Simulation summary

| crystal | space group | theory | real relative permittivity (n² − k²) at 633 nm |
|---|---|---|---|
| EuPtGe3 | I4mm, No. 107 | r²SCAN | 0.50 |
| BiIn3Te4 | Immm, No. 71 | r²SCAN+rVV10 | 1.7 |